Computed values

Q: What does DFT-r2SCAN give for SrRh2SnSb (space group P4/nmm)?
A: The ρλ along the worst axis is 34.5 ×10⁻¹⁶ Ω m².